Simulation summary

When a surface Ga atom (bonded to 3 As, and to N of the adsorbate; 0.4 Å below the adsorbate-free surface's top heavy atom) beside intact adsorbed pyridine on bare GaAs(110) (coverage 0.74 per nm²) is calculated with r2SCAN on r2SCAN+rVV10 geometries, the initial-state Bader charge of Ga (no core hole) is 0.84 e and the q_Bader(Ga) with the core hole (hole charge included) is 0.81 e. When cubic Li2AuBi in No. 216 (crystal structure from r2SCAN) is calculated with LAK (remark: the lattice has imaginary phonons at 295 K in one or more functionals), the ρλ at constant λ is 40.2 ×10⁻¹⁶ Ω m².